DFT results

formula; case; functional; remark; result
amorphous Si3N4 with 4.3 NH2 and 4.3 NH per nm²; "MoO2Cl2 adsorbed on a full inhibitor layer of phenol (bound by phenol → C6H5O* + H*; 1.7 per nm²), 1.16 nm² cell, gas at 10 Pa"; transition-state theory on rev-vdW-DF2//r2SCAN+rVV10; "not checked against measurements; one patch of a glass that a learned potential made; the slab has a lower form; with estimated vibrations"; log10(equilibrium coverage) of the molecularly adsorbed species at 400 °C, as a fraction of sites and with reactions neglected -4.3
bare Cu(111); "tetrakis(dimethylamido)hafnium adsorbed on a full inhibitor layer of hexafluoroacetylacetone (enol) (bound by Hhfac → C5HO2F6* + ½ H2; 2.7 per nm²), 1.48 nm² cell, gas at 10 Pa"; transition-state theory on rev-vdW-DF2//r2SCAN+rVV10; "not checked against measurements; with estimated vibrations"; log10(equilibrium coverage) of the molecularly adsorbed species at 250 °C, as a fraction of sites and with reactions neglected -11.3
a-Al2O3 (7.2 OH/nm²); isopropanol adsorbed, 10 Pa gas pressure, 1.11 nm² cell; transition-state theory on ωB97M-V//r2SCAN+rVV10; "not checked against measurements; one patch of a glass that a learned potential made; the slab has a lower form"; log10(equilibrium coverage) of the molecularly adsorbed species at 250 °C, as a fraction of sites and with reactions neglected -1.8
a-SiO2 (4.1 OH/nm²); "bis(cyclopentadienyl)ruthenium adsorbed on a full inhibitor layer of butylphosphonic acid (bound by BuPO3H2 + OH* → PC4H10O3* + H2O; 3.4 per nm²), 10 Pa gas pressure, 1.45 nm² cell"; transition-state theory on optB88-vdW//r2SCAN+rVV10; "not checked against measurements; one patch of a glass that a learned potential made; the slab has a lower form; with estimated vibrations"; log10(equilibrium coverage) of the molecularly adsorbed species at 250 °C, as a fraction of sites and with reactions neglected -3.3